{"compound": "the gas-phase reaction Al(iPr-amd)(C2H5)2 → Al(C2H5)2 + iPr-amd", "system": "iPr-amd: N,N'-diisopropylacetamidinate", "method": "a collision-limit estimate on r²SCAN-D4//PBE0-D3(BJ) with Lindemann falloff", "remark": "not checked against measurements", "log10 of the upper-bound rate coefficient in s⁻¹ (300 °C, 100 Pa N₂ buffer gas)": -23.1}
{"compound": "first transition state in the aqueous cleavage of the Si-F bond of Si(OSiH3)3-F (a cluster model of fluorinated SiO2) by water", "system": "3 further explicit waters, in pure water, associative path; at this point: Si-O forms", "method": "ωB97M-V/SMD//B3LYP-D4", "Wiberg bond index of the Si–F bond to the leaving group": 0.56, "q_IAO(central Si) [e]": 1.95, "partial charge on the leaving fluorine from intrinsic atomic orbital analysis [e]": -0.60, "Wiberg bond order of the Si–O bond being formed": 0.19}
{"compound": "polar orthorhombic (Pca21) Hf₀.₅Zr₀.₅O₂ with C on 6.25% of the cation sites", "system": "fully relaxed (zero stress), one Hf₁₅Zr₁₅C₂O₆₄ SQS realization, single ferroelectric domain, Voigt axes 1 ∥ long lattice vector and 3 ∥ P counted from fluorite", "method": "r²SCAN+rVV10", "remark": "not checked against measurements", "piezoelectric strain constant d33 [pm/V]": -0.6, "piezoelectric strain constant d31 [pm/V]": -2.5, "piezoelectric strain constant d32 [pm/V]": -2.1, "piezoelectric strain constant d15 [pm/V]": -2.5, "piezoelectric strain constant d24 [pm/V]": 6.5, "effective piezoelectric coefficient d33,f of a clamped film along c [pm/V]": -2.10}
{"compound": "(CH₃)₂NNH₂* + O* -> CH₃N(CH₂)NH₂* + OH* on W (110)", "method": "harmonic transition-state theory on optB88-vdW//rev-vdW-DF2", "remark": "the same calculation in rev-vdW-DF2 missed its lab check on barriers", "base-10 logarithm of the per-site forward rate constant in s⁻¹ at 200 °C and unit coverages": -2.1, "base-10 logarithm of the per-site forward rate constant in s⁻¹ at 300 °C and unit coverages": 0.4, "base-10 logarithm of the per-site forward rate constant in s⁻¹ at 400 °C and unit coverages": 2.2, "log10 k_b (s⁻¹ per site, unit coverages) at 300 °C": 5.0}
{"compound": "TiN(001)/amorphous Al₂O₃/TiN(001) with an excess of 5.2 O atoms nm⁻²", "system": "Al atom (bonded to 5 O at 1.73 to 2.16 Å; 3.9 Å into the amorphous Al2O3 from the electrode's outer plane) in a stack", "method": "r²SCAN ΔSCF", "remark": "atoms' shifts narrowly missed their lab check; one small model of the interface; the stack has a lower, rebuilt form; the oxide's binding energies are probably too high", "Al 2p core-electron binding energy (CEBE) from the Fermi level, with one-line calibration to experiment [eV]": 74.64}
{"compound": "TiPt8", "space_group": "I4/mmm", "system": "averaged over orientations, single crystal with fully diffuse surfaces", "method": "RPBE + a Boltzmann size-effect model", "remark": "not checked against measurements; its bulk resistivity comes from a calculation that missed its lab check", "resistivity of a 5 nm wide square wire at 295 K [uOhm cm]": 29.7, "resistivity of a 10 nm wide square wire at 295 K [uOhm cm]": 21.5, "resistivity of a 20 nm wide square wire at 295 K [uOhm cm]": 17.2, "resistivity of a 50 nm wide square wire at 295 K [uOhm cm]": 14.7}
{"compound": "aluminum–cerium co-doped tetragonal Hf₀.₅Zr₀.₅O₂ (P42/nmc), on 6.25% and 3.12% of cation sites respectively, with 1.56% of O sites vacant as compensation", "system": "fully relaxed, single Zr₁₅Hf₁₄Al₂CeO₆₃ SQS", "method": "r²SCAN", "remark": "not checked against measurements; the tetragonal cell is distorted, and is tetragonal only on average; the cell is held, and may deform if free", "average high-frequency dielectric constant ε_∞": 4.83}
{"compound": "amorphous form of Ga₂O₃", "system": "O atom (bonded to 3 Ga; 2.20 Å from the defect) at interstitial H (charge +1; as a hydroxyl; nearest metals Ga at 2.5 Å, Ga at 2.6 Å, Ga at 2.6 Å, Ga at 3.2 Å and Ga at 3.3 Å)", "method": "r²SCAN", "remark": "such values missed their lab check; a learned potential made the glass", "C_Q (e²qQ/h) of ¹⁷O [MHz]": 4.71, "η_Q": 0.65}
{"compound": "the Σ7 (21-30) twin boundary in WC-type TaN", "method": "r²SCAN", "remark": "not checked against measurements; may include another fault beside the boundary; a lower structure may exist", "grain boundary energy [J m-2]": 2.008, "V_xs/A [angstrom]": 0.55}
{"compound": "amorphous In-Ga oxide (In:Ga = 1:2)", "system": "In atom (neighbours O at 2.09, 2.15, 2.18 and 2.20 Å; nearest metal Ga at 3.23 Å; 1.9 Å from the defect) with the most spin in its sphere at an O vacancy (charge +1; the missing O was bonded to 1 In and 2 Ga; nearest metals In at 1.9 Å, Ga at 1.9 Å, Ga at 2.3 Å, Ga at 3.1 Å and Ga at 3.7 Å)", "method": "r²SCAN", "remark": "a learned potential made the glass; this form is never the stable one in HSE06", "atomic s spin population ρ_s in the PAW sphere [electrons]": 0.073, "atomic p spin population (PAW sphere) [electrons]": 0.052, "d-orbital spin population in the atom's PAW sphere [electrons]": 0.014}
{"compound": "F-terminated α-quartz SiO₂(0001) (9.7 F/nm²)", "system": "etch step (*O)2SiF2 + CF2(g) → (*O)SiF2-CF2-*O (CF2 inserting into the Si-O back bond), in-plane cell area of 1.44 nm²", "method": "r²SCAN+rVV10", "remark": "not checked against measurements", "binding energy of the reactant to the surface (negative if bound) [eV]": -0.26, "reaction energy ΔE_r (product relative to isolated reactants) [eV]": -0.70}
{"compound": "single N-for-O substitution in an amorphous oxide with cation composition In:Ga:Zn = 2:1:3", "system": "O site with d(O–Ga) = 1.86 Å, d(O–Zn) = 1.99, 2.07 Å and d(O–In) = 2.24 Å in the defect-free cell, ε_F at CBM, μ = ½E(N₂) and ½E(O₂)", "method": "HISS", "remark": "a learned potential made the glass; not checked against measurements, and a related check on crystals missed; a single hole may be bound too weakly; one site in one model", "energy required to form the defect in charge state 0 [eV]": 5.01}
{"compound": "N₂H₄ adsorbed on the fluorinated m-HfO₂(1̄11) surface with a surface F density of 18.3 nm⁻²", "system": "not dissociated, surface concentration 0.76E14 cm-2", "method": "r²SCAN+rVV10", "remark": "not checked against measurements; the surface is metastable, as it has a lower form; a bond of the surface opens", "energy of adsorption, negative when adsorption is favorable [eV]": -1.70}
{"compound": "clean AlN(101̄0)", "system": "surface Al atom (bonded to 3 N, and to O of the adsorbate; 0.1 Å above the adsorbate-free surface's top heavy atom) beside reacted iPrOH (split into C3H7O (on Al) and H (on N)), at a coverage of 1.08/nm²", "method": "PBEsol ΔSCF on r²SCAN+rVV10 geometries", "remark": "its lab check passed, but had no case like this; its calibration, in a metal, may not carry over; other products may be lower", "binding energy E_b of the aluminum 2p3/2 level with respect to the vacuum level of the surface without adsorbates (calibrated to one measured line) [eV]": 77.80}
{"compound": "nickel monoaluminide", "space_group": "Pm3̄m", "system": "substitutional silicon impurity at the aluminum site, chemical-potential range limited by precipitation of the pure elements or by vacancies forming spontaneously, without other compounds as competing phases", "method": "RPBE on r²SCAN geometries", "remark": "not checked against measurements", "Si impurity formation energy in the Ni-rich limit, referenced to bulk Si [eV]": -0.90, "Si impurity formation energy in the Al-rich limit, referenced to bulk Si [eV]": 0.14}
{"compound": "diamond cubic silicon", "system": "aluminum at an interstitial site, charge state +1, free-carrier scattering neglected, defect concentration 1 × 10²⁰ cm⁻³, T = 300 K, RTA", "method": "r²SCAN + T-matrix and Boltzmann transport", "remark": "this method missed its lab check on dopants that give free carriers", "frequency below which phonons contribute 50% of κ_L [THz]": 1.8, "phonon MFP Λ at κ_cum/κ_L = 50% [nm]": 1200}
{"compound": "one Co atom on free-standing monolayer 1H-WSe2 with two neighbouring Se vacancies in the upper face", "method": "RPBE on r²SCAN+rVV10 geometries", "remark": "not checked against measurements; assumes that the spin changes freely", "energy barrier for penetration through the sheet from above, measured from the landing site [eV]": 2.86, "through-sheet diffusion barrier from below, starting at the landing site [eV]": 0.98}
{"compound": "gaseous RhCp(N2)", "system": "name: (cyclopentadienyl)(dinitrogen)rhodium", "method": "ωB97M-V//ωB97X-D3(BJ)", "remark": "a ground state's spin is unsure", "spin degeneracy of the electronic ground state": 3}
{"compound": "Ti7Br16", "space_group": "Pnnm", "method": "rev-vdW-DF2", "remark": "has imaginary modes; open d shells are described poorly without a U; only collinear orders in a small cell were searched", "M_tot per f.u. [μB]": 0.00, "maximum local magnetic moment [μB]": 1.39}
{"compound": "indium gallium oxide (amorphous, 1 In per 5 Ga)", "system": "Ga atom (with a share of the trapped electrons; neighbours O at 1.89, 1.91 and 2.02 Å; nearest metal Ga at 2.43 Å; 3.52 Å from the defect) at interstitial H (charge -1; as a hydroxyl; nearest metals Ga at 2.5 Å, In at 2.6 Å, Ga at 2.7 Å, Ga at 3.0 Å and Ga at 3.1 Å)", "method": "r²SCAN", "remark": "a learned potential made the glass; metals trap two of the electrons, and in HSE06 such forms are almost never as stable as charge +1", "change in s-orbital occupation in the atomic sphere relative to the same atom in the defect-free structure": 0.15}
{"compound": "beta-silicon nitride", "space_group": "P6₃/m", "system": "carbon–vacancy defect pair (C_N–V_N), charge -1, spin 1/2, on the N site with 3 Si at a mean 1.73 Å and the N site with 3 Si at a mean 1.74 Å, about Cs symmetry, nucleus: N with 3 Si at 1.73 to 1.74 Å, 4.16 Å from the atom with the most spin, mean of 2 alike", "method": "HSE06", "nitrogen-14 hyperfine interaction tensor eigenvalue closest to zero [MHz]": 1.98, "¹⁴N principal hyperfine coupling constant (middle by magnitude) [MHz]": 2.01, "¹⁴N HFC tensor principal value of greatest magnitude [MHz]": 2.59, "core-polarization correction to the ¹⁴N Fermi-contact hyperfine coupling [MHz]": -0.10}
{"compound": "substitutional chlorine impurity (Cl_O) in an amorphous oxide of In and Zn in the atomic ratio 2:1", "system": "former O site (4 × In, originally 2.05, 2.10, 2.20, 2.34 Å), E_F at CB edge, vs. 1/2 Cl₂ and 1/2 O₂", "method": "r²SCAN", "remark": "a learned potential made the glass; not checked against measurements; one site in one model; includes a lasting rearrangement of the glass", "energy required to form the defect in charge state +1 [eV]": 0.66}
{"compound": "substrate-free film of 7 cation layers cut parallel to (0001) from a wurtzite-type GaN crystal (P63mc)", "system": "uncovered surfaces", "method": "PBEsol on r²SCAN+rVV10 geometries", "remark": "not checked against measurements; unsure, as the film's gap is nearly or fully closed in r2SCAN+rVV10; includes the effect of the field from its faces' net charge", "slab energy in excess of the bulk crystal divided by the total area of both surfaces [J m-2]": 3.110, "energy above the bulk wurtzite phase (P63mc) [meV per cation]": 487.1}
{"compound": "TiCl₄ adsorbed on fluorinated bixbyite Y₂O₃(111) with 9.3 F per nm²", "system": "not dissociated, surface concentration 0.52E14 cm-2", "method": "ωB97M-V//r²SCAN+rVV10", "remark": "not checked against measurements; one of several forms of this termination", "energy of adsorption, negative when adsorption is favorable [eV]": -2.63}
{"compound": "Pt(MeCp)Me3 adsorbed on amorphous Al2O3 with 7.2 OH per nm²", "system": "not dissociated, surface concentration 0.90E14 cm-2", "method": "HSE06-D3//r²SCAN+rVV10", "remark": "not checked against measurements; one small patch, and a learned potential made the glass; the surface is metastable, as it has a lower form", "energy of adsorption, negative when adsorption is favorable [eV]": -1.09}
{"compound": "a-In–Ga–Zn–O with cation ratio In:Ga:Zn = 5:1:3", "system": "O atom (bonded to 3 In; 3.98 Å from the defect) at interstitial H (charge -1; as H on metal; nearest metals Zn at 1.7 Å, Ga at 1.7 Å, Zn at 2.8 Å, Zn at 2.9 Å and Ga at 3.1 Å)", "method": "HSE06 on r²SCAN geometries", "remark": "such values missed their lab check; a learned potential made the glass; usually not the lowest form at this charge; includes a lasting rearrangement of the glass", "C_Q (e²qQ/h) of ¹⁷O [MHz]": -4.39}
{"compound": "Na₂PdH₂", "space_group": "I4/mmm", "system": "relaxed using the r2SCAN functional", "method": "r²SCAN + Boltzmann transport with a constant mean free path", "remark": "this method missed its lab check; so anisotropic that a polycrystal's value can lie far from the mean", "apparent carrier concentration from the magnitude of the mean Hall coefficient at 295 K [×10²² cm⁻³]": 0.0698, "μ_Hall/ℓ (T = 295 K, MFP ℓ in nm) [cm2/V·s]": 10.7}
{"compound": "O vacancy near where SiO₂ meets the (11̄00) face of 4H-SiC", "system": "at a depth of 1.2 Å in amorphous SiO₂ from interface 2, 2-fold coordinated by Si", "method": "TASK", "remark": "one site in one model; a metastable level in HSE06; the defect moves or rebonds away from this site; the same calculation in HSE06 missed its lab check", "Fermi level above the 4H-SiC VBM at which charge states 0 and -1 have equal formation energy [eV]": 2.15, "Fermi level above the 4H-SiC VBM at which charge states -1 and -2 have equal formation energy [eV]": 2.00}
{"compound": "F interstitial in a TaC(001)/monoclinic HfO₂(001)/TaC(001) stack", "system": "N = 7.5×10¹³ cm⁻², 2.3 Å from the electrode's outermost plane at interface 1", "method": "HSE06", "remark": "one site in one model; only its sign was checked against measurements", "electron barrier shift (positive for an increase in effective work function) [eV]": 0.19}
{"compound": "amorphous In-Ga oxide (In:Ga = 1:1)", "system": "13 non-hydroxyl O atoms (those within 4 Å of the defect) at interstitial H (charge -1; as a hydroxyl; nearest metals In at 2.4 Å, Ga at 2.5 Å, In at 2.5 Å, In at 2.7 Å and Ga at 3.0 Å)", "method": "r²SCAN", "remark": "not checked against measurements; a learned potential made the glass; metals trap two of the electrons, and in HSE06 such forms are almost never as stable as charge +1; includes a lasting rearrangement of the glass; without the cell's charged background, about 0.2 eV higher per unit of positive charge", "mean initial-state ΔE_B(O 1s) relative to the same atoms with no defect [eV]": -0.29}
{"compound": "chlorine transfer from adsorbed MoCl₃ to the Si-terminated (101̄1) surface of hexagonal MoSi₂ to form adsorbed MoCl₂", "method": "optB88-vdW//rev-vdW-DF2", "remark": "the same calculation in rev-vdW-DF2 missed its lab check; the surface itself rearranges; no saddle, as the path falls straight to the products", "ΔE_max of the proposed path vs. adsorbed reactant [eV]": 0.30}
{"compound": "Ni(CH2CHCH2)Cp adsorbed on Si-terminated NiSi2(111)", "method": "detailed balance with unit sticking on r²SCAN+rVV10//rev-vdW-DF2", "remark": "the same calculation in rev-vdW-DF2 missed its lab check on binding energies", "log10 k_des(200 °C) in s⁻¹": -1.7, "log10 k_des(300 °C) in s⁻¹": 1.7, "log10 k_des(400 °C) in s⁻¹": 4.1}